Calculated properties

Compound, Space group, Theory, Remark, ΔE_mix vs. Fm-3m Cs2PbSnBr6 and Fm-3m Cs2PbSnCl6 [meV/atom]
Cs2PbSnBr2Cl4, I4/mmm, AM05, doubtful: it includes the strain energy of another functional's geometry, 1.898